First-principles data

## WMn4Al (space group F-43m), Mo substituting for Mn, 1 in 16
PBEsol results
remark: doubtful
net spin moment of the cell: 5.825 μB

## Cd1 Na2 O4 Sn1 (space group P2/m), neutral sodium-on-tin antisite defect, 32-atom cell
PBEsol results
net spin moment of the cell: 3 μB
largest spin moment on one atom: 0.407 μB

## O9 Pb3 Ti1 Zr2 (space group Cm), substitutional bismuth on the lead site (7-fold site), 1 in 9
r2SCAN+rVV10 results
remark: doubtful: the moment doesn't fit the electron count, so bands are partly filled on this k-mesh
net spin moment of the cell: 0.864 μB
largest spin moment on one atom: 0.280 μB

## Cd1 Hg1 Mg2 Se4 (space group P3m1), substitutional lithium on the cadmium site, 1 in 4
PBEsol results
remark: doubtful: the moment doesn't fit the electron count, so bands are partly filled on this k-mesh
net spin moment of the cell: 0.516 μB
largest spin moment on one atom: 0.052 μB

## Al1 Co1 Li1 Ta1 (space group F-43m), neutral tantalum-on-lithium antisite defect, 32-atom cell
PBEsol results
remark: doubtful: the moment doesn't fit the electron count, so bands are partly filled on this k-mesh
net spin moment of the cell: 0.666 μB
largest spin moment on one atom: 0.177 μB

## I6 V1 Zr1 (space group P-31m), substitutional tellurium on the iodine site, 1 in 18
r2SCAN results
remark: not the ground state
net spin moment of the cell: 8 μB
largest spin moment on one atom: 2.641 μB

## Cl1 H1 I1 K1 (space group Pm), neutral chlorine monovacancy, 32-atom cell
PBEsol results
net spin moment of the cell: 1 μB
largest spin moment on one atom: 0.493 μB

## La3 Mo1 O6 (space group R-3), neutral interstitial copper atom, 40-atom cell
PBEsol results
remark: not the ground state; doubtful: two programs disagree under PBEsol
net spin moment of the cell: 9 μB

## Al2 As5 Ga6 P3 (space group Pm), neutral arsenic monovacancy (site 1 of 5), 32-atom cell
TASK results
remark: doubtful
net spin moment of the cell: 0.333 μB
largest spin moment on one atom: 0.062 μB

## Mo1 O6 Sr3 (space group R-3), substitutional scandium on the strontium site, 1 in 12
PBEsol results
net spin moment of the cell: 1 μB
largest spin moment on one atom: 0.194 μB

## Ga1 In3 S2 Se2 (space group Cm), neutral indium monovacancy (next to 1 Ga, 1 S and 2 Se), 24-atom cell
TASK results
net spin moment of the cell: 1 μB
largest spin moment on one atom: 0.170 μB

## hexagonal WO3 (space group P6/mmm), substitutional copper on the tungsten site, 11.1% Cu
BEEF-vdW results
remark: doubtful: the moment doesn't fit the electron count, so bands are partly filled on this k-mesh
net spin moment of the cell: 3.89 μB
largest spin moment on one atom: 0.967 μB

## Ba3CaSe4 (space group Cmmm), Sb substituting for Se (next to 5 Ba and 1 Ca), 1 in 16
PBEsol results
net spin moment of the cell: 0.998 μB
largest spin moment on one atom: 0.472 μB

## Al2 O6 Pb1 Zr1 (space group R3), neutral zirconium-on-aluminum antisite defect (site 1 of 2), 70-atom cell
r2SCAN results
net spin moment of the cell: 1 μB
largest spin moment on one atom: 0.180 μB

## Cu1 H2 K1 (space group I-42d), neutral hydrogen monovacancy, 32-atom cell
TM results
net spin moment of the cell: 0.932 μB
largest spin moment on one atom: 0.068 μB

## Cd1 Mg1 S1 Se1 (space group P3m1), substitutional antimony on the sulfur site (next to 3 Cd and 1 Mg), 1 in 8
r2SCAN results
remark: doubtful: the moment doesn't fit the electron count, so bands are partly filled on this k-mesh
net spin moment of the cell: 0.778 μB
largest spin moment on one atom: 0.262 μB

## Ba1 O8 V3 (space group P21/m), substitutional chlorine on the oxygen site (site 6 of 6), 3.12% Cl
r2SCAN+D3(BJ)-ATM results
net spin moment of the cell: 5 μB
largest spin moment on one atom: 0.757 μB

## F1 Na1 O4 S1 Zn1 (space group C2/c), substitutional nitrogen on the oxygen site (site 2 of 2), 1 in 16
LDA results
net spin moment of the cell: 1 μB
largest spin moment on one atom: 0.795 μB

## Cd7S3SeTe3 (space group Cm), Bi substituting for Te (site 1 of 3), 1 in 9
LDA results
remark: doubtful
net spin moment of the cell: 0.000 μB
largest spin moment on one atom: 0.000 μB

## Cl3 Sn1 Tl1 (space group P-1), substitutional gallium on the tin site, 1 in 6
r2SCAN+rVV10 results
net spin moment of the cell: 0.999 μB
largest spin moment on one atom: 0.386 μB

## AgBi3O4Br2 (space group Amm2), Sn substituting for Bi (site 2 of 3), 1 in 9
PBEsol results
remark: doubtful: it relaxed to a cell whose proportions differ from the given one's by over 8%
net spin moment of the cell: 1 μB
largest spin moment on one atom: 0.165 μB

## orthorhombic SrSnO3 (space group Pnma), substitutional chromium on the tin site, 1 in 8
r2SCAN results
net spin moment of the cell: 2 μB
largest spin moment on one atom: 1.803 μB

## Mg2Cd3S4Se (space group Imm2), P substituting for S (site 2 of 4), 1 in 20
OFR2 results
net spin moment of the cell: 1 μB
largest spin moment on one atom: 0.253 μB

## O6 Sc2 Ti1 V1 (space group R3), neutral scandium monovacancy (site 2 of 2), 40-atom cell
r2SCAN+D3(BJ)-ATM results
remark: not the ground state
net spin moment of the cell: 9 μB
largest spin moment on one atom: 1.706 μB

## Se3 Zr1 (space group P21/m), substitutional chromium on the selenium site (site 1 of 3), 1 in 24
r2SCAN+rVV10 results
remark: doubtful: the moment doesn't fit the electron count, so bands are partly filled on this k-mesh
net spin moment of the cell: 4.493 μB
largest spin moment on one atom: 3.663 μB

## Cl3 Li6 N1 (space group P-3m1), neutral chlorine-on-nitrogen antisite defect, 40-atom cell
r2SCAN results
remark: doubtful: the moment doesn't fit the electron count, so bands are partly filled on this k-mesh
net spin moment of the cell: 1.666 μB
largest spin moment on one atom: 0.017 μB

## Ag1 Ba1 F1 S1 (space group P4/nmm), substitutional arsenic on the sulfur site, 1 in 8
DD-r2SCANH results
remark: doubtful
net spin moment of the cell: 1 μB

## N2 Si1 (space group Pa-3), substitutional nickel on the nitrogen site, 1 in 32
N12 results
net spin moment of the cell: 1 μB
largest spin moment on one atom: 0.426 μB

## F4 In1 Sc1 (space group C2/c), substitutional mercury on the indium site, 1 in 6
r2SCAN results
net spin moment of the cell: 1 μB
largest spin moment on one atom: 0.220 μB

## Fe1 O6 Ra2 Ta1 (space group Fm-3m), neutral radium monovacancy, 40-atom cell
MS1 results
remark: not the ground state
net spin moment of the cell: 18 μB
largest spin moment on one atom: 3.838 μB

## In3Al5P8 (space group R3m), neutral Al interstitial, 48-atom cell
HSE06 results
remark: doubtful
net spin moment of the cell: 0.500 μB
largest spin moment on one atom: 0.034 μB

## benitoite-type BaSi4O9, substitutional iridium on the silicon site (4-fold site), 1 in 8
PBEsol+SOC results
net spin moment of the cell: 0.968 μB
largest spin moment on one atom: 0.507 μB
largest orbital moment on one atom, in size: 0.230 μB